We ran r2SCAN on V substituting for Mo in A15 Mo3Pt (space group Pm-3n) (1 in 24) and found that its lattice constant a is 4.979 Å, its mean distance from the doped site to its 14 nearest neighbours is 2.884 Å and its change in volume per atom is -0.358 %. We ran r2SCAN on Mn_Mg (7-fold site) in Mg4PdZn2 (space group R-3m, #166) (1 of 16 replaced) and found that its lattice constant a is 4.523 Å, its lattice constant c is 21.69 Å, its mean distance from the doped site to its 7 nearest neighbours is 2.698 Å and its change in volume per atom is -0.873 %. We ran r2SCAN+D3(BJ) on Sb4Te2S (space group R-3m, #166) and found that its lattice constant a is 4.192 Å and its lattice constant c is 41.86 Å. We ran HSE06 on Mn_Ti in LiNbO3-type MgTiO3 (x_Mn = 12.5%) and found that its lattice constant a is 5.047 Å, its lattice constant c is 13.63 Å, its mean distance from the doped site to its 3 nearest neighbours is 1.844 Å and its change in volume per atom is -1.021 %. When In4GaAs2Sb3 (space group Imm2, #44) is calculated with r2SCAN, the lattice constant a is 4.452 Å, the lattice constant b is 4.465 Å, the lattice constant c is 31.41 Å, the density is 5.554 g/cm³, the mean distance to the nearest neighbour is 2.693 Å and the shortest distance between two atoms is 2.572 Å. When Ga_Ta in α-Ta2C (space group P-3m1, #164) (x_Ga = 5.56%) is calculated with r2SCAN, the lattice constant a is 3.105 Å, the lattice constant c is 4.945 Å, the mean distance from the doped site to its 3 nearest neighbours is 2.414 Å and the change in volume per atom is -0.281 %. When SrAu4Sb (space group F-43m, #216) is calculated with r2SCAN, the lattice constant a is 8.047 Å. We ran r2SCAN on Ga substituting for Si in FeAl6Si2 (space group P-62m) (1 in 6) and found that its lattice constant a is 6.685 Å, its lattice constant c is 3.538 Å, its mean distance from the doped site to its 9 nearest neighbours is 2.714 Å and its change in volume per atom is 0.529 %.